Calculations on AgRuTeO6 in P-31c with r²SCAN yield an rms atomic displacement of silver per Cartesian direction at 298 K of 0.104 Å, an rms atomic displacement of ruthenium per Cartesian direction at 298 K of 0.077 Å, an rms atomic displacement of tellurium per Cartesian direction at 298 K of 0.076 Å and an rms atomic displacement of oxygen per Cartesian direction at 298 K of 0.095 Å.